Computed values

cyclo[C(C)CCHCHCH]* → CCHCHCHCC* on Ir(111) / optB88-vdW//rev-vdW-DF2 (remark: not checked against measurements) / reaction energy E_rxn, non-interacting separate adsorbates -0.37 eV
m-hafnium dioxide, C_O–Si_Hf center, charge +1, spin 1/2, on the O site with 4 Hf at a mean 2.20 Å, about C1 symmetry, nucleus: Si with 3 O at 1.64 to 1.67 Å and 1 C at 1.85 Å, part of the defect, 1.85 Å from the atom with the most spin / DFT-HSE06 (remark: this charge is never the stable one; the isotropic part lacks core polarization) / ²⁹Si A-tensor principal component of least magnitude 35.5 MHz / intermediate-magnitude principal value of the ²⁹Si hyperfine tensor 44.3 MHz / ²⁹Si principal hyperfine coupling constant of largest magnitude 46.6 MHz
amorphous oxide of Ga and Zn in the atomic ratio 1:2, Zn atom (neighbours O at 1.84, 1.85 and 1.94 Å; nearest metal Zn at 2.74 Å; 2.49 Å from the defect) at an O vacancy (charge +1; the missing O was bonded to 1 Ga and 2 Zn; nearest metals Zn at 1.7 Å, Ga at 1.9 Å, Zn at 2.5 Å, Zn at 3.4 Å and Zn at 3.4 Å) / HSE06 on r²SCAN geometries (remark: a learned potential made the glass; this form is never the stable one in HSE06) / spin-up minus spin-down s-electron count in the atomic PAW sphere -0.001 electrons / p contribution to the atom's net spin in its projector augmented-wave (PAW) sphere 0.000 electrons / d spin density integrated over the atom's PAW sphere 0.003 electrons
non-crystalline In–Ga–Zn oxide with [In]:[Ga]:[Zn] = 2:2:1, In atom (bonded to 6 O at 2.09 to 2.27 Å), defect-free, quenched sample 5 / HSE06 on r²SCAN geometries (remark: such values missed their lab check, which had only other elements; a learned potential made the glass) / quadrupole coupling constant C_Q of ¹¹⁵In 166 MHz
CHOH* → CH* + OH* on the Si-terminated (10-11) surface of hexagonal MoSi₂ / r²SCAN+rVV10//rev-vdW-DF2 (remark: the same calculation in rev-vdW-DF2 missed its lab check) / forward activation barrier from the adsorbed reactant 0.38 eV
AlHI adsorbed on the Al-terminated θ-CuAl₂(001) surface / r²SCAN+rVV10//rev-vdW-DF2 (remark: the same calculation in rev-vdW-DF2 missed its lab check) / formation energy referenced to solid aluminum and HI gas -1.77 eV
surface reaction CH₂C(O)CHC(CH)O_ads → CH₂C(O)CHC(C)O_ads + H_ads on single-crystal Rh(211) / harmonic transition-state theory on r²SCAN+rVV10//rev-vdW-DF2 (remark: the same calculation in rev-vdW-DF2 missed its lab check on barriers; the slab's lower magnetic state isn't used) / log₁₀ of the forward rate constant kf (s⁻¹) at 200 °C 8.0 / log₁₀ of the forward rate constant kf (s⁻¹) at 300 °C 8.9 / log₁₀ of the forward rate constant kf (s⁻¹) at 400 °C 9.6 / lg(k_rev/s⁻¹) at 300 °C, site-normalised, unit coverages 5.0
diamond cubic silicon (Fd-3m), point defect Sb_Si, charge +1, no free-carrier scattering, 1e20 defects/cm³ / PBEsol (partly with r²SCAN force constants) + T-matrix and Boltzmann transport (remark: the same calculation in r2SCAN missed its lab check on dopants that give free carriers) / phonon thermal conductivity at room temperature with the defect's mass mismatch but unchanged force constants 64.2 W m-1 K-1 / κL (300 K, defect IFC perturbation only) 121 W m-1 K-1
Si3Ge (P-4m2) with C on 0.694% of the Si sites (2.5×10²⁰ cm⁻³), ordered alloy, periodic array of neutral dopants, site beside 4 Si, at the undoped r2SCAN lattice, site symmetry -42m, no spin-orbit coupling / DFT-r2SCAN (remark: not checked against measurements; another form is close in energy, and other methods may prefer it) / conduction band velocity renormalization v/v_undoped at the nominal Fermi level for one electron per dopant (corrected for Brillouin-zone folding) 1.01 / spectral weight of the unfolded conduction band at the hypothetical EF for n = N_dopant 99 % / C character of the conduction band at the Fermi level corresponding to one electron per dopant 0.0 % / host CB weight on the substitution site before doping (at EF for one electron per dopant) 0.2 %
an adlayer of CH3C on Si-terminated NbSi2(10-12), 1.53 nm² cell / rev-vdW-DF2 / Φ at 0.7 adsorbates per nm² 4.83 eV / average Bader charge per adsorbate at a coverage of 0.7 nm⁻² -1.63 e / Φ at 2.6 adsorbates per nm² 4.49 eV / average Bader charge per adsorbate at a coverage of 2.6 nm⁻² -1.59 e / Φ at 3.9 adsorbates per nm² 4.27 eV / average Bader charge per adsorbate at a coverage of 3.9 nm⁻² -1.51 e
F at the coincidence interface of Cu(111) with Ru(0001), one solute atom per 0.72 nm², matched at 13:12 surface cells, rotated by 16.1°, Ru strained by -2.7% and -2.7% / DFT-r2SCAN (remark: this method missed its lab check; an idealized interface, with no sites tried inside the Ru; the conductor would break within itself first) / Rice-Wang change in work of separation per solute atom, solute on the Cu fracture surface (negative if embrittling) -1.88 eV / change in ideal work of separation per area, solute remaining on the Cu surface -0.42 J m⁻²
amorphous SiO₂ with 4.1×10¹⁴ OH/cm², reaction O-H* + Ru(tmm)(CO)3 → O-Ru(CO)3(tmm·H)* (Ru(tmm)(CO)3 = tricarbonyl(trimethylenemethane)ruthenium) at a full inhibitor layer of benzotriazole (bound by benzotriazole + OH* → C6H4N3* + H2O; 2.1 per nm²), less one molecule per cell,, 1.45 nm² cell / ωB97M-V//r²SCAN+rVV10 (remark: not checked against measurements; a lower path may exist; one patch of a glass that a learned potential made; the reference layer relaxed to a lower form; the slab has a lower form) / ΔE‡ relative to the separated reactants 0.95 eV / surface reaction barrier starting from the adsorbed state 1.74 eV / ΔETS, inhibited minus uninhibited surface, each at its best site 0.82 eV
O-precovered Ru(0001) (0.25 ML, hcp sites, 2×2), Si atom (in C4H12N2Si; bonded to 2 N, and to O and Ru of the surface) of reacted SiH2(NMe2)2 (split into C4H12N2Si (on O and Ru) and 2 × H (on Ru)), coverage 0.99 per nm² / r²SCAN on r²SCAN+rVV10 geometries (remark: other products may be lower) / ground-state QTAIM charge of Si 2.67 e / final-state partial charge on Si from Bader analysis, including the charge of the core hole 2.25 e / Bader electrons gained by the adsorbate upon core-hole creation (overestimates the charge transfer) 1.15
Ti-doped m-Hf₀.₅Zr₀.₅O₂ (P21/c), 6.25 cat% Ti, clamped to the polar phase's (001) plane at -2% biaxial strain, in its own lowest orientation, one quasi-random Hf15Zr15Ti2O64 cell / r²SCAN+rVV10 / mass density 8.040 g/cc / effective frequency of the polar phonons 360 cm^-1
perovskite SrTiO3 with 1 Hf for Ti in 4 formula units, (110) film at +2% biaxial strain, space group P1 / r²SCAN+rVV10 (remark: not checked against measurements; for one orientation of the dopants) / normalised weight w_O at the valence band edge 0.98 / normalised weight w_Ti at the conduction band edge 0.90 / normalised weight w_O at the conduction band edge 0.08
gas-phase EI fragmentation ScHCl₂ + e⁻ → [ScCl₂]⁺ + H + 2e⁻ / ωB97M-V//ωB97X-D3(BJ) (remark: not checked against measurements) / thermochemical reaction threshold ΔE(0 K) 10.14 eV
amorphous oxide of In and Ga in the atomic ratio 3:1, O atom (bonded to 1 In and 2 Ga; 2.94 Å from the defect) at interstitial H (charge -1; as a hydroxyl; nearest metals Ga at 2.4 Å, Ga at 2.5 Å, In at 2.7 Å, Ga at 2.8 Å and In at 3.0 Å) / HSE06 on r²SCAN geometries (remark: such values missed their lab check; a learned potential made the glass; it may ionize in a larger cell; metals trap two of the electrons, and in HSE06 such forms are almost never as stable as charge +1; includes a lasting rearrangement of the glass) / ¹⁷O C_Q 5.36 MHz
Y-doped polar orthorhombic (Pca2_1) ZrO₂ with Y on 6.25% of cation sites, compensating vacancies on 1.56% and uncompensated vacancies on 1.56% of the O sites, stress-free, one quasi-random Zr30Y2O62 cell, uniform polarization reversal with oxygen crossing the cation planes, through Pbcm / DFT-r2SCAN (remark: not checked against measurements) / ferroelectric switching barrier 142.7 meV per formula unit / energy offset of the reversed-polarization state from the starting state, without dopant migration 10.7 meV per formula unit / half the switched polarization along c 68.1 μC/cm2
gaseous W(vinyl)Cl5⁺, doublet, rearranged, cation of: pentachloro(vinyl)tungsten / ωB97X-D3(BJ) / shortest W–C interatomic distance 3.507 Å / shortest W–Cl interatomic distance 2.198 Å
the gas-phase ion-pair formation e⁻ + Hf(OMe)4(NCMe) → Hf(OMe)4⁻ + MeCN⁺ + e⁻, NCMe: acetonitrile / r²SCAN-D4//ωB97X-D3(BJ) (remark: not checked against measurements) / thermochemical reaction threshold ΔE(0 K) 12.61 eV
wurtzite zinc(II) oxide, point defect As_Zn, charge +2, spin 1/2, about C3v symmetry, nucleus: Zn with 4 O at 1.96 to 1.99 Å, 5.63 Å from the atom with the most spin, mean of 3 alike / r²SCAN on HSE06 geometries (remark: this charge is never the stable one) / Voronoi atomic spin population ρ 0.001 electrons
reaction Ru(O₂CH)₂(g) + e⁻ → Ru(O₂CH)⁻(g) + O₂CH(g) / CCSD(T)//ωB97X-D3(BJ) (remark: not checked against measurements) / thermochemical reaction threshold ΔE(0 K) 3.53 eV
the Σ11 (441)/(-2-25)[1-10] asymmetric tilt grain boundary in CsCl-type RuAl / DFT-PBEsol (remark: not checked against measurements) / γGB 1.751 J m⁻²
gas-phase ion-pair process e⁻ + W(PF₃)₂ → W(PF₃)⁺ + PF₃⁻ + e⁻ / B2GP-PLYP-D3(BJ)//ωB97X-D3(BJ) (remark: not checked against measurements) / thermochemical reaction threshold ΔE(0 K) 9.23 eV
non-crystalline InGaZnO₄, O atom (bonded to 2 In, 1 Ga and 1 Zn; 2.87 Å from the defect) at interstitial H (charge -1; as a hydroxyl; nearest metals Zn at 2.4 Å, Zn at 2.5 Å, In at 2.6 Å, Zn at 3.0 Å and Ga at 3.4 Å) / DFT-r2SCAN (remark: such values missed their lab check; a learned potential made the glass; metals trap two of the electrons, and in HSE06 such forms are almost never as stable as charge +1) / ¹⁷O C_Q -3.53 MHz / quadrupole asymmetry parameter η 0.84
2×1 dimer-reconstructed (100) face of Si₀.₅Ge₀.₅, with one H bonded to each dimer atom, once it has adsorbed 19.6 × 10¹⁴ O cm⁻², 1.23 nm² cell / r²SCAN+rVV10 (remark: a rebuilt layer, which a real surface needn't reach; one random arrangement of the alloy) / average Bader charge, before surface modification, on surface Si atoms that receive 3 added O 0.29 e / mean net atomic charge (Bader) after modification, surface Si with 3 added O neighbours 2.59 e / average intact back-bond distance to Ge and Si prior to modification, for surface Si subsequently coordinated by 3 added O 2.383 Å / mean back-bond length after the modification step for surface silicon bearing 3 added O (intact bonds to germanium and silicon only) 2.289 Å
gas-phase unimolecular decomposition of the ZnH(SH) cation to the ZnH cation and neutral SH / ωB97M-V//ωB97X-D3(BJ) (remark: not checked against measurements) / ΔE of dissociation at 0 K 1.92 eV
monoclinic zirconium oxide (P2₁/c), point defect Fe_Zr, charge -1, spin 5/2, about C1 symmetry, nucleus: O with 3 Zr at 2.14 to 2.30 Å and 1 Fe at 2.17 Å, 2.17 Å from the atom with the most spin / PBEsol on HSE06 geometries / ¹⁷O isotropic hyperfine coupling constant -8.29 MHz / oxygen-17 anisotropic hyperfine constant b, defined by A∥ = a + 2b -2.15 MHz / oxygen-17 quadrupole coupling constant (QCC) -1.23 MHz / Voronoi atomic spin population ρ 0.092 electrons
4H-SiC (P63mc), Cd on Si's site, in its lowest form at each charge / DFT-HSE06 (remark: not checked against measurements) / minimum eigenvalue of the elastic dipole tensor P(q = -2), electron chemical potential at the VBM (positive for a defect that expands the host) 14.1 eV / middle of the three eigenvalues of the elastic dipole P, charge state q = -2, Fermi level pinned at the VBM, P > 0 for expansion 14.1 eV / maximum eigenvalue of the elastic dipole tensor Pij for q = -2 and EF = E_VBM (positive = expansive) 22.7 eV
a free-standing (001) film of 10 cation layers cut from rutile (P42/mnm) TiO2, bare / r²SCAN+rVV10 (remark: the same calculation in HSE06 missed its lab check; the k-mesh can miss a band edge) / ionization energy from the bulk VBM averaged over both surfaces 5.96 eV
the aqueous cleavage of the Si-N bond of Si(OH)3-NHSi(OH)3 (a cluster model of silicon nitride) by HF with H3O⁺, 3 further explicit waters, etchant at 1 mol/L, its parts already together, associative path / PBE0-D3(BJ)/SMD//B3LYP-D4 (remark: this method missed its lab check; in ωB97M-V/SMD it lies below a neighboring minimum, so is no barrier from that side) / ΔG(separated reactants → TS1) for Si-F formation with 2 H transfers at 25 °C 22.9 kJ mol⁻¹
interstitial carbon just below the palladium (111) surface, 1.7 C atoms/nm², most stable site 2.15 to 4.3 Å deep / rev-vdW-DF2 / maximum host-atom displacement 0.13 Å / host-lattice distortion energy E_dist 0.20 eV